When the product complex of the gas-phase ligand exchange Cu(acac)2 + AlH3 → CuH(acac) + AlH2(acac) (doublet; acac: acetylacetonate) is calculated with ωB97X-D3(BJ), the Al–O separation for the bond created by the reaction is 1.84 Å and the Mayer bond order of the new Al–O bond made by the reaction is 1.33.

We ran B3LYP-D4/C-PCM on the first intermediate in the aqueous cleavage of the Al-O bond of [Al(OH)3-OSi(OH)3]⁻ (a cluster model of a silicate of Al) by H3PO4 (3 further explicit waters, etchant at 1 mol/L, a path on which the metal first binds the new group; at this point: with the bond whole and a new group other than water on the metal) and found that its interatomic distance r(Al-O) for the bond to the departing group is 1.749 Å.

We ran B3LYP-D4/C-PCM on the third intermediate in the aqueous cleavage of the Al-O bond of Al(OH)2(H2O)-OSi(OH)3 (a cluster model of a silicate of Al) by two HF (3 further explicit waters, etchant at 1 mol/L, its parts already together, a path on which the metal first binds the new group; at this point: with the bond whole and a new group other than water on the metal) and found that its interatomic distance r(Al-O) for the bond to the departing group is 2.012 Å.

When the gas-phase reaction Al(CH3CH(CH3)O)(CH3)2 + Si(OH)(NH2)3 → Al(OSi(NH2)3)(CH3)2 + CH3CH(CH3)OH (second reactant: a molecular model of a silanol on nitride; surface modeled: silicon nitride) is calculated with ωB97X-D3(BJ), the internuclear separation of the reacting Al–O bond in the first reactant is 1.70 Å, the Mayer bond order of the first reactant's reacting aluminum–oxygen bond is 1.14, the Hirshfeld partial charge on the Al atom of the first reactant is 0.61 e, the separation between the H and O atoms of the second reactant's reacting bond is 0.96 Å and the BO_Mayer(H–O) of the reacting bond in reactant 2 is 0.94.

When the transition state of the gas-phase ligand exchange MoO2(acac)2 + AlH3 → MoH(O)2(acac) + AlH2(acac) (singlet path; acac: acetylacetonate) is calculated with ωB97X-D3(BJ), the length of the developing aluminum–oxygen bond is 2.45 Å and the BO_Mayer(Al–O) of the forming bond is 0.11.

We ran B3LYP-D4/C-PCM on the third intermediate in the aqueous cleavage of the Al-O bond of Al(OH)2(H2O)-OSi(OH)3 (a cluster model of a silicate of Al) by H2O2 (keeping its O-O bond) (3 further explicit waters, etchant at 1 mol/L, a path on which the metal first binds the new group; at this point: with the bond whole and a new group other than water on the metal) and found that its interatomic distance r(Al-O) for the bond to the departing group is 1.980 Å.

When the second intermediate in the aqueous cleavage of the Al-O bond of Al(OH)2(H2O)-OSi(OH)3 (a cluster model of a silicate of Al) by acetic acid (3 further explicit waters, etchant at 1 mol/L, a path on which the metal first binds the new group; at this point: with the bond whole and a new group other than water on the metal) is calculated with B3LYP-D4/C-PCM, the interatomic distance r(Al-O) for the bond to the departing group is 1.967 Å.

When gaseous AlOCl2 (name: dichlorooxoaluminium) is calculated with ωB97X-D3(BJ), the Al–O distance is 1.729 Å, the centre-to-ligand Al–Cl distance is 2.064 Å, the angle between two Al–Cl bonds is 124 deg and the ∠Cl–Al–O is 118 deg.